Computed values

1. ordered In0.5Ga0.5P0.25Sb0.25As0.5 (C2), ε_[010] = +1.5%, uniaxial: DFT (PBE) computed band gap 0.00 eV
2. Sn2SbCl (P-6m2): r2SCAN meta-GGA computed band gap 0.00 eV